Compound & Symmetry & Case & Theory & Remark & d$_{NN}$(H–Si) [Å] & Distance from H to each of its 2nd to 4th closest Si neighbours [Å] \\
\hline
3C-SiC & F$\bar{4}$3m & H$_{\mathrm{C}}$, charge +3 & hybrid DFT (HSE06) & from a small supercell, whose images affect the defect strongly & 1.82 & 2.25 \\